| compound | case | functional | remark | initial state energy (E_IS) with respect to the isolated neutral DB, gaseous H2 and a hole at the Si0.75Ge0.25 valence band edge [eV] | E_TS relative to isolated DB⁰ + H2(g) + h⁺ at the Si0.75Ge0.25 VBM [eV] | relative energy of the final state (zero = isolated neutral dangling bond + H2 gas + hole at E_V of Si0.75Ge0.25) [eV] |
|---|---|---|---|---|---|---|
| unsaturated Si bond on an Si atom bonded to one Ge, one O and one Si near the interface of HfO2/SiO2 on Si0.75Ge0.25(001) with the in-plane lattice constant of Si | 0.6 Å into the Si0.75Ge0.25 from interface 1, the upper (001) face of Si0.75Ge0.25 against SiO2, total charge +1, reaction: Si-H + H in a bond of the channel → bare Si + H2 | HISS | one path at one site in one model; the same calculation in HSE06 missed its lab check | -0.45 | 0.53 | -0.28 |